formula	symmetry	case	method	remark	result
AlCu3	Pmmn, No. 59	freestanding [001]-oriented nanowire, 0.98 nm in diameter,, with the a axis shorter than b, 28 atoms per repeat, as Al7Cu21, 300 K, current along the wire	PBEsol on rescaled r²SCAN geometries	not checked against measurements	Sharvin conductance 5.21 G₀; ballistic Landauer conductance per cross-sectional area G/A 0.538 ×10¹⁵ S/m²; ballistic conductance per area normalized to the bulk value 0.562; relative conductivity σ/σ_bulk (constant-τ approximation, same τ for both) 0.384
bare, unpassivated amorphous Al2O3	-	surface Al atom (bonded to 3 O, and to C of the adsorbate; level with the adsorbate-free surface's top heavy atom) beside reacted SiMe3(NMe2) (split into C4H12NSi (on Al and O) and CH3 (on Al)), coverage 0.90 per nm²	HSE06 ΔSCF on r²SCAN+rVV10 geometries	its lab check passed, but had no case like this; one small patch, and a learned potential made the glass; its calibration, in a metal, may not carry over; other products may be lower	Al 2p3/2 core-level binding energy (CLBE, from the surface's pre-adsorption vacuum level, aligned to one measured peak) 78.91 eV
wurtzite ZnS with Mg on 25% of the cation sites	-	stress-free, one quasi-random Zn36Mg12S48 cell, uniform polarization reversal through the layered hexagonal structure	DFT (PBEsol)	not checked against measurements	barrier height for polarization switching 261.5 meV per formula unit; ΔE between final and initial polarization states, E_final − E_initial, with dopants kept on their original sites 0.2 meV per formula unit
wurtzite zinc(II) oxide	P63mc, No. 186	C_i defect, charge +1, 1 unpaired electron, no free-carrier scattering, 1e20 defects/cm³	PBEsol (partly with r²SCAN force constants) + T-matrix and Boltzmann transport	the same calculation in r2SCAN missed its lab check on dopants that give free carriers; the defect's scattering is probably a little low; leaves out scattering by the defect's spin or reorientation; from a small supercell, whose images affect the defect strongly; the longest shear waves are probably too slow; rough, as an atom is too loosely held to be harmonic	mean inverse phonon lifetime at 0.5 THz from defect-induced force-constant changes alone 0.10 ns⁻¹; mean inverse phonon lifetime at 1 THz from defect-induced force-constant changes alone 1.2 ns⁻¹
an N vacancy with added 2 H near the interface of pseudomorphic Al0.25Ga0.75N on GaN(0001)	-	1.6 Å into the GaN from interface 1, the Ga face, (0001), of GaN against Al0.25Ga0.75N	r2SCAN meta-GGA	one site in one model; the passivant doesn't stay bonded at the defect; its depth differs with its charge; not checked against measurements	binding energy (positive if bound) relative to 2 separate atoms of interstitial H 5.3 Å into the GaN (Fermi level at the VBM of GaN) 0.39 eV
HfSiO4 (hafnium orthosilicate)	I41/amd, No. 141	C_Hf defect	HSE06 hybrid DFT	-	ZPL energy for hole capture by the -1 charge state 4.01 eV; Franck-Condon shift d_FC for capture of a hole by a center of charge -1 2.57 eV; average phonon energy ⟨ħω⟩ for hole trapping at a defect of charge -1 96 meV; Huang–Rhys factor (lower bound) for hole capture in the -1 charge state 26.7; classical hole capture barrier from the configuration coordinate diagram (initial charge -1) 0.20 eV; photoluminescence peak energy for radiative recombination of a valence-band hole with the defect in charge state -1 1.44 eV
aqueous [Ce(C2O4)3(H2O)2]³⁻	-	distorted dodecahedral, doublet, ligand bound by 6 carboxyl O; ligand, in any protonation state: oxalate	B3LYP-D4/C-PCM with no outer waters	-	highest harmonic vibrational frequency 3842 1/cm
bixbyite In2O3	Ia-3	Mg on In's site next to Sn on In's site, charge +1, spin 1/2, on the In site with 6 O at a mean 2.18 Å and the In site with 6 O at a mean 2.19 Å, about C1 symmetry, nucleus: In with 6 O at 2.16 to 2.29 Å, 2.29 Å from the atom with the most spin	PBEsol on HSE06 geometries	the isotropic part lacks core polarization	isotropic part of the ¹¹⁵In hyperfine interaction -63.5 MHz; ¹¹⁵In dipolar hyperfine coupling T (A∥ = A_iso + 2T) -1.74 MHz
gaseous IrCp(NH3)	-	name: ammine(cyclopentadienyl)iridium	binary-encounter-Bethe (BEB) theory on G0W0 levels//ωB97X-D3(BJ)	not checked against measurements	maximum total EI cross section 27.1 Å²; electron impact energy at maximum σ_ion 65 eV
tetragonal PbTiO3	P4mm	vanadium (V, which isn't a vacancy) on Pb's site, with the pure elements as reservoirs	HSE06 hybrid DFT	a hybrid suits this metal reservoir poorly; not checked against measurements	defect formation energy at mid-gap -2.53 eV; equilibrium charge state for a mid-gap Fermi level 1 e; defect formation energy of the +3 charge state for E_F at the valence band edge -6.30 eV; defect formation energy of the +1 charge state for E_F at the valence band edge -4.09 eV; defect formation energy of the 0 charge state for E_F at the valence band edge -1.65 eV; defect formation energy of the -1 charge state for E_F at the valence band edge 1.26 eV
interstitial O near the GeO2/Ge(001) interface	-	3.8 Å into the Ge from interface 1, bonded to 2 Ge at charge 0, Fermi level at the VBM of Ge, against O2 molecules	HISS	one site in one model; not converged with the cell's size; not checked against measurements	E^f (q = 0) -1.76 eV
4-atom palladium nucleus on the surface of monolayer MoTe2	-	lowest form found, unreacted with the surface	HSE06+D3(BJ)//r²SCAN+rVV10	the same calculation in r2SCAN+rVV10 missed its lab check; rests on an intact structure that is metastable against reacting with the surface	cluster binding energy per atom vs. separated adatoms on the surface (positive = bound) 0.10 eV; mean adsorption energy per atom relative to free atoms (positive = exothermic) 2.74 eV; reaction energy for dissociation into adsorbed fragments of 2 and 2 atoms 0.95 eV